According to r2SCAN+rVV10 on r2SCAN geometries, one excess Ti atom in amorphous Si-rich silicon nitride (SiN) hydrogenated to 13 at.% H (averaged over the lowest-energy site in each cell) (remark: not checked against measurements; the glass is a bond-switching model) has a (2+/1+) level relative to the valence band maximum of 0.40 eV and a (1+/0) level relative to the valence band maximum of 0.88 eV.

According to DD-r2SCAN + one-dimensional multiphonon theory with HSE06 coupling, Os_{Ga} in zinc-blende gallium arsenide (F-43m, #216) (spin-polarized, total moment 1 μB at charge state 0 and 2 μB at charge state -1) (remark: the spin is unsure; other routes probably dominate; such values missed their lab check badly, and real capture can be far faster) has a direct NMP electron capture cross section, 300 K, charge state 0 of 1.6e-19 cm².

According to DD-PBE0 on HSE06 geometries, the O_{i}–Ti_{Zr} center in monoclinic zirconia (P2_1/c, #14) (charge +1, spin 1/2, about C1 symmetry, nucleus: Ti with 7 O at 1.87 to 2.35 Å, part of the defect, 2.98 Å from the atom with the most spin) (remark: not checked against measurements) has a C_Q(⁴⁷Ti) of 16.3 MHz.

According to r²SCAN, the Va_{N}–As_{N} center in wurtzite gallium nitride (spin-polarized, total moment 0 μB at charge state +1 and 1 μB at charge state 0, not the lowest-energy structure but a metastable one at charge state +1) (remark: such values missed their lab check) has an emission linewidth at 0 K for hole capture by the 0 charge state of 0.37 eV.